Si dangling bond with mixed back-bonding (two C, one N) near nitrided-SiO2-covered 4H-SiC(11-20), 0.6 Å into the 4H-SiC from interface 1, total charge 0, reaction: Si-H → H in one of that atom's back bonds | RPBE + transition-state theory with a kT/h prefactor (remark: one path at one site in one model; the bonds that change differ from those named; the same calculation in HSE06 missed its lab check) | log10(kf/s⁻¹) with zero-point energy correction at 125 °C: -24.9 | log10(kf/s⁻¹) with zero-point energy correction at 400 °C: -9.2 | log10 of the ZPE-corrected reverse rate constant in s⁻¹ at 125 °C: 7.6 | log10 of the ZPE-corrected reverse rate constant in s⁻¹ at 400 °C: 10.0
a regular Zn-O bond near the interface of amorphous SiO2 on amorphous InGaZnO4, 0.6 Å into the amorphous SiO2 from interface 1, total charge 0, reaction: Zn-O + HCl → Zn-Cl + H-O | RPBE + transition-state theory with a kT/h prefactor (remark: one path at one site in one model; not checked against measurements) | log10(kf/s⁻¹) with zero-point energy correction at 125 °C: -25.4 | log10(kf/s⁻¹) with zero-point energy correction at 400 °C: -9.5
regular Si-Si bond near the Si4O5N2/Si(001) interface, 0.1 Å into the amorphous Si4O5N2 from interface 2, total charge 0, reaction: among the atoms of Si-Si + H2O, a step that breaks Si-Si and O-H and forms Si-H, Si-O and Si-H | r2SCAN+rVV10 + transition-state theory with a kT/h prefactor (remark: one path at one site in one model; a more direct path may be much lower; not checked against measurements) | log10(kf/s⁻¹) with zero-point energy correction at 125 °C: -10.4 | log10(kf/s⁻¹) with zero-point energy correction at 400 °C: -0.6 | log10 of the ZPE-corrected reverse rate constant in s⁻¹ at 125 °C: 6.2 | log10 of the ZPE-corrected reverse rate constant in s⁻¹ at 400 °C: 9.1
a Si dangling bond (backed by three N) near the interface of Si3N4 on the polar faces of GaN, 5.1 Å into the amorphous Si3N4 from interface 2, the N face, (000-1), of GaN against Si3N4, total charge 0, reaction: Si• + H2 → Si-H + H | LC-ωPBE + transition-state theory with a kT/h prefactor (remark: one path at one site in one model; not checked against measurements) | log10(kf/s⁻¹) with zero-point energy correction at 125 °C: 9.1 | log10(kf/s⁻¹) with zero-point energy correction at 400 °C: 10.9 | log10 of the ZPE-corrected reverse rate constant in s⁻¹ at 125 °C: 10.5 | log10 of the ZPE-corrected reverse rate constant in s⁻¹ at 400 °C: 11.7
near-interface regular Al–O bond, a-Al2O3 on a-InGa3Zn2O8, 1.9 Å into the amorphous Al2O3 from interface 1, total charge 0, reaction: Al-O + H2 → Al-H + H-O | r2SCAN + transition-state theory with a kT/h prefactor (remark: one path at one site in one model; the bonds that change differ from those named; not checked against measurements) | log10(kf/s⁻¹) with zero-point energy correction at 125 °C: 2.8 | log10(kf/s⁻¹) with zero-point energy correction at 400 °C: 7.1
O vacancy near the amorphous HfO2/amorphous InGa3Zn2O8 interface, 0.2 Å into the amorphous HfO2 from interface 1, total charge +1, reaction: H in the O vacancy → the vacancy + H on a nearby anion | HISS + transition-state theory with a kT/h prefactor (remark: one path at one site in one model; not checked against measurements) | log10(kf/s⁻¹) with zero-point energy correction at 125 °C: -1.3 | log10(kf/s⁻¹) with zero-point energy correction at 400 °C: 4.7 | log10 of the ZPE-corrected reverse rate constant in s⁻¹ at 125 °C: 6.5 | log10 of the ZPE-corrected reverse rate constant in s⁻¹ at 400 °C: 9.3
a Si dangling bond (backed by three O) near the interface of SiO2 on Si(001) (model 3), 3.6 Å into the amorphous SiO2 from interface 2, total charge 0, reaction: Si-H + HF → Si-F + H2 | RPBE + transition-state theory with a kT/h prefactor (remark: one path at one site in one model; more than one step, with one saddle converged; not checked against measurements) | log10(kf/s⁻¹) with zero-point energy correction at 125 °C: -5.1 | log10(kf/s⁻¹) with zero-point energy correction at 400 °C: 2.5 | log10 of the ZPE-corrected reverse rate constant in s⁻¹ at 125 °C: -18.2 | log10 of the ZPE-corrected reverse rate constant in s⁻¹ at 400 °C: -5.2
O vacancy near the amorphous Al2O3/amorphous InGaZn4O7 interface, 0.2 Å into the amorphous InGaZn4O7 from interface 2, total charge 0, reaction: the O vacancy + H2 → 2 H on its cations | HISS + transition-state theory with a kT/h prefactor (remark: one path at one site in one model; an end point may not be fully relaxed; not checked against measurements) | log10(kf/s⁻¹) with zero-point energy correction at 125 °C: 3.5 | log10(kf/s⁻¹) with zero-point energy correction at 400 °C: 7.6
a Si dangling bond (backed by two Si and one O) near the interface of Al2O3 on Si(001), 0.6 Å into the Si from interface 1, the upper (001) face of Si against Al2O3, total charge 0, reaction: Si• + H2 → Si-H + H | r2SCAN+rVV10 + transition-state theory with a kT/h prefactor (remark: one path at one site in one model; the released atom ends up bonded, not free; may include a change elsewhere in the stack; the same calculation in HSE06 missed its lab check) | log10(kf/s⁻¹) with zero-point energy correction at 125 °C: 3.6 | log10(kf/s⁻¹) with zero-point energy correction at 400 °C: 7.6
silicon dangling bond back-bonded to three nitrogen atoms near the interface of Si3N4 on polar Al0.25Ga0.75N faces, 1.0 Å into the amorphous Si3N4 from interface 2, the N face, (000-1), of Al0.25Ga0.75N against Si3N4, total charge 0, reaction: Si• + H2 → Si-H + H | LC-ωPBE + transition-state theory with a kT/h prefactor (remark: one path at one site in one model; not checked against measurements) | log10(kf/s⁻¹) with zero-point energy correction at 125 °C: 7.2 | log10(kf/s⁻¹) with zero-point energy correction at 400 °C: 9.8
gallium dangling bond back-bonded to three nitrogen atoms near the interface of SiO2 on polar GaN faces, 0.7 Å into the GaN from interface 1, the Ga face, (0001), of GaN against SiO2, total charge 0, reaction: Ga-H + H′2 → Ga-H′ + HH′ | r2SCAN+rVV10 + transition-state theory with a kT/h prefactor (remark: one path at one site in one model; an end point may not be fully relaxed; more than one step, with one saddle converged; not checked against measurements) | log10(kf/s⁻¹) with zero-point energy correction at 125 °C: 4.7 | log10(kf/s⁻¹) with zero-point energy correction at 400 °C: 8.3
a Ga dangling bond (backed by two As and one O) near the interface of Al2O3 on Ga-terminated GaAs(001), 0.8 Å into the GaAs from interface 1, the upper cation-terminated (001) face of GaAs against Al2O3, total charge 0, reaction: Ga-H → bare Ga + H in a nearby bond | HISS + transition-state theory with a kT/h prefactor (remark: one path at one site in one model; the bonds that change differ from those named; a higher saddle may be missing; more than one step, with one saddle converged; not checked against measurements) | log10(kf/s⁻¹) with zero-point energy correction at 125 °C: -15.8 | log10(kf/s⁻¹) with zero-point energy correction at 400 °C: -3.9 | log10 of the ZPE-corrected reverse rate constant in s⁻¹ at 125 °C: 4.2 | log10 of the ZPE-corrected reverse rate constant in s⁻¹ at 400 °C: 8.0
an O vacancy near the interface of amorphous Al2O3 on amorphous In3GaZn2O8, 2.4 Å into the amorphous In3GaZn2O8 from interface 2, total charge +2, reaction: H in the O vacancy + H on a nearby anion → the vacancy + H2 | r2SCAN + transition-state theory with a kT/h prefactor (remark: one path at one site in one model; not checked against measurements) | log10(kf/s⁻¹) with zero-point energy correction at 125 °C: 2.2 | log10(kf/s⁻¹) with zero-point energy correction at 400 °C: 6.8 | log10 of the ZPE-corrected reverse rate constant in s⁻¹ at 125 °C: 8.3 | log10 of the ZPE-corrected reverse rate constant in s⁻¹ at 400 °C: 10.4
threefold-coordinated Si with back bonds to one Ge, one O and one Si near the interface of HfO2/SiO2 on Si-strained Si0.75Ge0.25(001), 0.6 Å into the Si0.75Ge0.25 from interface 1, the upper (001) face of Si0.75Ge0.25 against SiO2, total charge 0, reaction: Si• + HF → Si-F + H | r2SCAN+rVV10 + transition-state theory with a kT/h prefactor (remark: one path at one site in one model; the released atom ends up bonded, not free; the reactants have a lower arrangement; not checked against measurements) | log10(kf/s⁻¹) with zero-point energy correction at 125 °C: 2.6 | log10(kf/s⁻¹) with zero-point energy correction at 400 °C: 7.0
O vacancy near the amorphous HfO2/amorphous Al2O3 interface, 5.0 Å into the amorphous Al2O3 from interface 1, total charge +2, reaction: H in the O vacancy + H on a nearby anion → the vacancy + H2 | HSE06 + transition-state theory with a kT/h prefactor (remark: one path at one site in one model; not checked against measurements) | log10(kf/s⁻¹) with zero-point energy correction at 125 °C: -2.3 | log10(kf/s⁻¹) with zero-point energy correction at 400 °C: 4.1 | log10 of the ZPE-corrected reverse rate constant in s⁻¹ at 125 °C: 9.9 | log10 of the ZPE-corrected reverse rate constant in s⁻¹ at 400 °C: 11.4
O vacancy near the amorphous Al2O3/amorphous SiO2 interface, 2.1 Å into the amorphous Al2O3 from interface 1, total charge +1, reaction: H in the O vacancy → the vacancy + H on a nearby anion | HISS + transition-state theory with a kT/h prefactor (remark: one path at one site in one model; not checked against measurements) | log10(kf/s⁻¹) with zero-point energy correction at 125 °C: -27.4 | log10(kf/s⁻¹) with zero-point energy correction at 400 °C: -10.7
O vacancy near the amorphous HfO2/amorphous InGaZnO4 interface, 0.5 Å into the amorphous InGaZnO4 from interface 2, total charge +2, reaction: H in the O vacancy + H on a nearby anion → the vacancy + H2 | HSE06 + transition-state theory with a kT/h prefactor (remark: one path at one site in one model; the reactants have a lower arrangement; not checked against measurements) | log10(kf/s⁻¹) with zero-point energy correction at 125 °C: 6.2 | log10(kf/s⁻¹) with zero-point energy correction at 400 °C: 9.2
ordinary oxygen site in the vicinity of the interface of amorphous HfO2 on amorphous InGaZn4O7, 2.7 Å into the amorphous InGaZn4O7 from interface 1, total charge +1, reaction: O-H → H on another O, sought towards the channel's middle | HISS + transition-state theory with a kT/h prefactor (remark: one path at one site in one model; not checked against measurements) | log10(kf/s⁻¹) with zero-point energy correction at 125 °C: 8.7 | log10(kf/s⁻¹) with zero-point energy correction at 400 °C: 10.6 | log10 of the ZPE-corrected reverse rate constant in s⁻¹ at 125 °C: 9.3 | log10 of the ZPE-corrected reverse rate constant in s⁻¹ at 400 °C: 11.0
O vacancy near the a-Al2O3/c-In2O3(001) (bixbyite) interface, 2.5 Å into the bixbyite In2O3 from interface 2, total charge +1, reaction: H in the O vacancy → the vacancy + H on a nearby anion | r2SCAN + transition-state theory with a kT/h prefactor (remark: one path at one site in one model; not checked against measurements) | log10(kf/s⁻¹) with zero-point energy correction at 125 °C: -8.5 | log10(kf/s⁻¹) with zero-point energy correction at 400 °C: 0.5
Si_2O≡Si dangling bond near the interface in Si(001)/SiO2/HfO2, 0.5 Å into the Si from interface 4, the lower (001) face of Si against SiO2, total charge 0, reaction: Si-H → bare Si + H in a nearby bond | RPBE + transition-state theory with a kT/h prefactor (remark: one path at one site in one model; the bonds that change differ from those named; the same calculation in HSE06 missed its lab check) | log10(kf/s⁻¹) with zero-point energy correction at 125 °C: -18.8 | log10(kf/s⁻¹) with zero-point energy correction at 400 °C: -5.6 | log10 of the ZPE-corrected reverse rate constant in s⁻¹ at 125 °C: 4.1 | log10 of the ZPE-corrected reverse rate constant in s⁻¹ at 400 °C: 7.9
As dangling bond with mixed Al/Ga/In back bonds (one of each) near the As-terminated In0.5Ga0.5As(001)/Al2O3 interface, 1.0 Å into the In0.5Ga0.5As from interface 2, the lower As-terminated (001) face of In0.5Ga0.5As against Al2O3, total charge 0, reaction: As• + H2 → As-H + H | r2SCAN+rVV10 + transition-state theory with a kT/h prefactor (remark: one path at one site in one model; the released atom ends up bonded, not free; not checked against measurements) | log10(kf/s⁻¹) with zero-point energy correction at 125 °C: 4.1 | log10(kf/s⁻¹) with zero-point energy correction at 400 °C: 7.9
near-interface N dangling bond back-bonded to three Ga atoms in Al2O3/GaN(0001), 1.0 Å into the GaN from interface 2, the N face, (000-1), of GaN against Al2O3, total charge +1, reaction: among the atoms of N-H + H on an anion, a step that breaks N-H, O-H, Al-O, Al-O and Al-O and forms N-H, O-Al and O-H | HISS + transition-state theory with a kT/h prefactor (remark: one path at one site in one model; a more direct path may be much lower; more than one step, with one saddle converged; the reactants have a lower arrangement; not checked against measurements) | log10(kf/s⁻¹) with zero-point energy correction at 125 °C: 2.5 | log10(kf/s⁻¹) with zero-point energy correction at 400 °C: 7.0
Si_2O≡Si dangling bond near the interface in Si(001)/SiO2/Hf0.5Zr0.5O2, 0.6 Å into the Si from interface 1, the upper (001) face of Si against SiO2, total charge 0, reaction: Si• + H2 → Si-H + H | RPBE + transition-state theory with a kT/h prefactor (remark: one path at one site in one model; the released atom ends up bonded, not free; the same calculation in HSE06 missed its lab check) | log10(kf/s⁻¹) with zero-point energy correction at 125 °C: 4.3 | log10(kf/s⁻¹) with zero-point energy correction at 400 °C: 8.0 | log10 of the ZPE-corrected reverse rate constant in s⁻¹ at 125 °C: 7.6 | log10 of the ZPE-corrected reverse rate constant in s⁻¹ at 400 °C: 10.0
vacant O site near the interface of SiO2 on the (001) surface of Si0.75Ge0.25 strained to Si, 0.1 Å into the amorphous SiO2 from interface 1, total charge 0, reaction: Si-Si + H2O → Si-OH + H-Si | r2SCAN+rVV10 + transition-state theory with a kT/h prefactor (remark: one path at one site in one model; not checked against measurements) | log10(kf/s⁻¹) with zero-point energy correction at 125 °C: -5.1 | log10(kf/s⁻¹) with zero-point energy correction at 400 °C: 2.5 | log10 of the ZPE-corrected reverse rate constant in s⁻¹ at 125 °C: -20.1 | log10 of the ZPE-corrected reverse rate constant in s⁻¹ at 400 °C: -6.4
O vacancy near the amorphous Hf0.5Zr0.5O2/amorphous SiO2 interface, 1.2 Å into the amorphous Hf0.5Zr0.5O2 from interface 1, total charge +1, reaction: H in the O vacancy → the vacancy + H on a nearby anion | HSE06 + transition-state theory with a kT/h prefactor (remark: one path at one site in one model; not checked against measurements) | log10(kf/s⁻¹) with zero-point energy correction at 125 °C: -24.3 | log10(kf/s⁻¹) with zero-point energy correction at 400 °C: -8.8 | log10 of the ZPE-corrected reverse rate constant in s⁻¹ at 125 °C: 7.1 | log10 of the ZPE-corrected reverse rate constant in s⁻¹ at 400 °C: 9.7
O vacancy near the amorphous HfO2/amorphous In2O3 interface, 0.6 Å into the amorphous In2O3 from interface 1, total charge +1, reaction: H in the O vacancy → the vacancy + H on a nearby anion | HISS + transition-state theory with a kT/h prefactor (remark: one path at one site in one model; an end point may not be fully relaxed; not checked against measurements) | log10(kf/s⁻¹) with zero-point energy correction at 125 °C: -3.9 | log10(kf/s⁻¹) with zero-point energy correction at 400 °C: 3.2